Calculated properties

- TaTi2O6 [P42/mnm]: PBEsol+DMFT maximum dynamically screened moment of a d shell in the paramagnetic state 0.333 Bohr magnetons, largest instantaneous d-shell magnetic moment 1.234 Bohr magnetons
- Sc2HfGe2 [P4/mbm], (100) surface, 10.7 Å film: DFT-HSE06 computed energy band gap 0.00 eV